Calculated properties

Formula & Space group & Method & Volume [Å³/atom] \\
\hline
NbMnRuAl & F$\bar{4}$3m, cubic & DFT-PBEsol & 13.7 \\